First-principles data

Crystal; Space group; Theory; Bulk modulus B_0 [GPa]
Ni7Ga16CrS32; C2/m; r2SCAN+rVV10; 46
SrCuZnGaS4; P31; r2SCAN; 63
PbSe2O5; P21/c; r2SCAN+rVV10; 30
Ti2Ga5Ge; P-4m2; PBEsol; 113